DFT results

Within HSE06, neutral antisite Zn on the Cd sublattice in tetragonal MgCdZn2O4 (space group I-42m) (32-atom cell) is found to have an average outward breathing displacement of the defect's nearest neighbours of -0.165 angstrom and a max. displacement of host atoms of 0.167 angstrom. Within HSE06, monoclinic ordered Hg0.6Zn0.4Te (100) (space group C2) (20.0 Å film) is found to have a mean nearest-neighbour (NN) spacing of 2.667 angstrom, a separation of the film's two opposite outermost atomic planes of 20.16 angstrom and a smallest interatomic separation of 2.459 angstrom. Within PBEsol, rhombohedral SrZn2In (space group R3m) is found to have a mean atomic volume of 24.3 Å³ per atom. A neutral Ga-on-Cu antisite in CuGaBr4 (space group I-4) (30-atom cell, from the pure elements) was studied in PBEsol, where its formation energy equals 0.13 eV. Within PET-MAD-S 1.6 (machine-learned potential), rhombohedral VTa2NbC4 (space group R-3m) is found to have an arithmetic mean of the Voigt and Reuss shear moduli of 155.0 GPa, a VRH Young's modulus of 381.5 GPa, a c11 of 441.1 GPa, a c12 of 123.7 GPa, a c13 of 157.5 GPa and a c33 of 365.1 GPa. rhombohedral CrB2 (11-20) (space group R-3m) (5.8 Å film) was studied in r2SCAN (remark: doubtful: it includes the strain energy of another functional's geometry), where its surface energy equals 3.22 J/m2. Within LDA, the (001) surface of Tl2ZrBr6 (space group C2/m) (12.2 Å film) is found to have a computed energy band gap of 2.33 eV. Within r2SCAN, the (010) surface of Co2Pt6Ni (space group Fmmm) (22.5 Å film) is found to have an E_vac − E_F of 5.35 eV. tetragonal Cs2NiCl5 (100) (space group I4mm) (7.2 Å film) was studied in HSE06, where its conduction band minimum below the vacuum level equals 5.40 eV. Within HSE06, N substituting for O (site 2 of 4) in TeSO4 (space group Cc) (1 in 16) is found to have a computed largest E_g near the Fermi energy of 2.086 eV, a computed energy gap between occupied and unoccupied states of 2.086 eV, a net spin magnetic moment per cell of 1 μ_B and a largest on-site spin moment of 0.177 μ_B. Within HSE06, a Zn-for-Ni substitution in monoclinic NiAu3 (space group C2/m) (1 in 8) is found to have a substitution energy of -1.13 eV. Au5Sn (space group R32) was studied in rev-vdW-DF2, where its density of states within about 0.4 eV of the Fermi energy equals 0.283 states/eV per atom. KNbO3 (space group Pm-3m) was studied in HSE06, where its length of lattice vector a equals 3.980 angstrom, its mass density equals 4.741 g/cm³, its mean nearest-neighbour (NN) spacing equals 2.155 angstrom and its avg. distance from Nb to its 6 NNs equals 1.990 angstrom. Measurements on it find a = 4.023 Å (cubic) and a density of 4.634 g/cm³ (cubic perovskite, calculated from crystal structure). Within PBEsol, monoclinic La3Ni4InGa (space group Cm) is found to have a heat of formation of -0.44 eV/atom. Within MS0, a substitutional Pb impurity in bcc W (1 in 54) (remark: doubtful) is found to have a density of states within about 0.4 eV of the Fermi energy of 0.516 states/eV per atom. The (11-20) surface of YbHgSn (space group P63mc) (4.8 Å film) was studied in PBEsol, where its mean nearest-neighbour (NN) spacing equals 3.036 angstrom, its separation of the film's two opposite outermost atomic planes equals 2.859 angstrom and its smallest interatomic separation equals 3.001 angstrom.